Computed values

| Compound | System | Method | Remark | Result |
|---|---|---|---|---|
| amorphous In-Ga-Zn oxide (In:Ga:Zn = 1:1:2) | O atom (bonded to 2 In and 3 Zn; to 2 In and 2 Zn without the defect; 3.19 Å from the defect) at an O vacancy (charge 0; the missing O was bonded to 2 In and 2 Zn; nearest metals Zn at 1.7 Å, In at 2.2 Å, In at 2.6 Å, Zn at 3.0 Å and Ga at 3.1 Å) | LAK on r2SCAN geometries | such values missed their lab check; a learned potential made the glass | quadrupole coupling C_Q of ¹⁷O 1.86 MHz |
| amorphous oxide of In and Zn in the atomic ratio 1:1 | O atom (bonded to 2 In and 2 Zn; 3.85 Å from the defect) at an O vacancy (charge +2; the missing O was bonded to 3 In and 2 Zn; nearest metals In at 2.0 Å, In at 2.4 Å, Zn at 2.5 Å, Zn at 2.7 Å and In at 2.7 Å) | HSE06 on r2SCAN geometries | such values missed their lab check; a learned potential made the glass | quadrupole coupling C_Q of ¹⁷O 3.34 MHz |
| InGaZnO<sub>4</sub> in a low-density amorphous state at 5.53 g/cm³ | O atom (bonded to 2 Ga and 1 Zn; 3.16 Å from the defect) at interstitial H (charge -1; as H on metal; nearest metals Zn at 1.7 Å, In at 1.9 Å, Zn at 3.0 Å, Ga at 3.3 Å and Ga at 3.5 Å) | LAK on r2SCAN geometries | such values missed their lab check; a learned potential made the glass; usually not the lowest form at this charge | quadrupole coupling C_Q of ¹⁷O 4.35 MHz |
| Ga<sub>2</sub>O<sub>3</sub> in the amorphous state | O atom (bonded to 3 Ga; 2.93 Å from the defect) at interstitial H (charge -1; as a hydroxyl; nearest metals Ga at 2.6 Å, Ga at 2.6 Å, Ga at 2.8 Å, Ga at 2.9 Å and Ga at 3.1 Å) | LAK on r2SCAN geometries | such values missed their lab check; a learned potential made the glass; metals trap two of the electrons, and in HSE06 such forms are almost never as stable as charge +1; includes a lasting rearrangement of the glass | quadrupole coupling C_Q of ¹⁷O 5.61 MHz |
| amorphous In-Ga-Zn-O (In:Ga:Zn = 1:3:2) | O atom (bonded to 2 Ga and 2 Zn; 2.98 Å from the defect) at an O vacancy holding one H (charge -1; as H on metal; the missing O was bonded to 1 In and 3 Ga; nearest metals Ga at 1.8 Å, Ga at 2.2 Å, In at 2.2 Å, Ga at 2.4 Å and Ga at 3.0 Å) | HSE06 on r2SCAN geometries | such values missed their lab check; a learned potential made the glass; metals trap two of the electrons, and in HSE06 such forms are almost never as stable as charge +1; includes a lasting rearrangement of the glass | quadrupole coupling C_Q of ¹⁷O 3.96 MHz |
| amorphous In-Ga-Zn-O (In:Ga:Zn = 1:3:6) | O atom (bonded to 1 Ga and 2 Zn; 3.62 Å from the defect) at interstitial H (charge -1; as a hydroxyl; nearest metals Zn at 2.3 Å, Zn at 2.4 Å, Ga at 2.4 Å, Zn at 2.7 Å and Zn at 2.9 Å) | DFT-r2SCAN | such values missed their lab check; a learned potential made the glass; metals trap two of the electrons, and in HSE06 such forms are almost never as stable as charge +1 | quadrupole coupling C_Q of ¹⁷O 5.62 MHz; field-gradient asymmetry η 0.38 |
| amorphous In-Ga-Zn oxide (In:Ga:Zn = 4:2:3) | O atom (bonded to 1 In and 3 Zn; 3.74 Å from the defect) at an O vacancy holding one H (charge -1; as H on metal; the missing O was bonded to 1 In, 1 Ga and 2 Zn; nearest metals Zn at 1.6 Å, In at 2.0 Å, In at 2.2 Å, Zn at 2.3 Å and Ga at 3.0 Å) | HSE06 on r2SCAN geometries | such values missed their lab check; a learned potential made the glass; it may ionize in a larger cell; metals trap two of the electrons, and in HSE06 such forms are almost never as stable as charge +1 | quadrupole coupling C_Q of ¹⁷O -3.48 MHz |
| amorphous In-Ga-Zn-O (In:Ga:Zn = 10:1:1) | O atom (bonded to 4 In at 2.14 to 2.28 Å), sample 3, generated by quenching, no defect introduced | LAK on r2SCAN geometries | such values missed their lab check; a learned potential made the glass | quadrupole coupling C_Q of ¹⁷O 1.38 MHz |
| amorphous In-Ga-Zn-O (In:Ga:Zn = 2:1:1) | O atom (bonded to 2 In, 1 Ga and 1 Zn; 3.17 Å from the defect) at an O vacancy holding one H (charge -1; as H on metal; the missing O was bonded to 1 In, 1 Ga and 2 Zn; nearest metals In at 1.8 Å, Zn at 2.0 Å, Zn at 2.3 Å, Ga at 2.7 Å and Ga at 3.5 Å) | LAK on r2SCAN geometries | such values missed their lab check; a learned potential made the glass; it may ionize in a larger cell; metals trap two of the electrons, and in HSE06 such forms are almost never as stable as charge +1 | quadrupole coupling C_Q of ¹⁷O -1.31 MHz |
| amorphous In-Ga-Zn-O (In:Ga:Zn = 1:2:1) | O atom (bonded to 1 In and 2 Ga at 1.86 to 2.30 Å), sample 1, generated by quenching, no defect introduced | HSE06 on r2SCAN geometries | such values missed their lab check; a learned potential made the glass | quadrupole coupling C_Q of ¹⁷O 5.10 MHz |
| amorphous In-Ga-Zn-O (In:Ga:Zn = 1:1:4) | O atom (bonded to 2 In and 2 Zn at 1.98 to 2.31 Å), sample 3, generated by quenching, no defect introduced | DFT-r2SCAN | such values missed their lab check; a learned potential made the glass | quadrupole coupling C_Q of ¹⁷O 2.29 MHz; field-gradient asymmetry η 0.14 |
| amorphous oxide of In and Ga in the atomic ratio 2:1 | O atom (bonded to 4 In at 2.12 to 2.30 Å), sample 2, generated by quenching, no defect introduced | r2SCAN with semicore states | such values missed their lab check; a learned potential made the glass | quadrupole coupling C_Q of ¹⁷O -2.00 MHz |
| amorphous In-Ga-Zn oxide (In:Ga:Zn = 2:1:2) | O atom (neighbours Zn at 1.87 Å (which has 4 O), Zn at 1.91 Å (4 O), In at 2.03 Å (5 O); 3.4 Å from the defect) at an O vacancy holding one H (charge -1; as H on metal; the missing O was bonded to 2 In and 2 Zn; nearest metals Zn at 2.0 Å, In at 2.1 Å, In at 2.3 Å, Zn at 2.4 Å and Ga at 2.7 Å) | HSE06 on r2SCAN geometries | such values missed their lab check; a learned potential made the glass; it may ionize in a larger cell; metals trap two of the electrons, and in HSE06 such forms are almost never as stable as charge +1 | quadrupole coupling C_Q of ¹⁷O 4.11 MHz; field-gradient asymmetry η 0.60 |
| amorphous In-Ga-Zn-O (In:Ga:Zn = 5:1:6) | O atom (bonded to 2 In and 2 Zn; to 1 In and 2 Zn without the defect; 3.14 Å from the defect) at an O vacancy (charge +2; the missing O was bonded to 2 In and 1 Ga; nearest metals In at 2.2 Å, Ga at 2.5 Å, Zn at 3.2 Å, Zn at 3.3 Å and In at 3.3 Å) | HSE06 on r2SCAN geometries | such values missed their lab check; a learned potential made the glass; includes a lasting rearrangement of the glass; the sign means little, as η is near 1 | quadrupole coupling C_Q of ¹⁷O -3.05 MHz |
| amorphous oxide of In and Ga in the atomic ratio 1:5 | O atom (neighbours Ga at 1.79 Å (which has 4 O), Ga at 1.82 Å (4 O); 3.7 Å from the defect) at an O vacancy (charge +2; the missing O was bonded to 4 Ga; nearest metals Ga at 2.2 Å, Ga at 2.2 Å, Ga at 2.5 Å, Ga at 2.7 Å and Ga at 3.5 Å) | DFT-r2SCAN | such values missed their lab check; a learned potential made the glass | quadrupole coupling C_Q of ¹⁷O 4.77 MHz; field-gradient asymmetry η 0.82 |
| amorphous In-Ga-Zn oxide (In:Ga:Zn = 3:1:1) | O atom (bonded to 3 In and 1 Zn; 3.02 Å from the defect) at an O vacancy (charge 0; the missing O was bonded to 2 In and 1 Ga; nearest metals Ga at 1.6 Å, In at 1.9 Å, In at 2.6 Å, In at 3.5 Å and In at 3.7 Å) | DFT-r2SCAN | such values missed their lab check; a learned potential made the glass; it may ionize in a larger cell | quadrupole coupling C_Q of ¹⁷O 2.58 MHz; field-gradient asymmetry η 0.51 |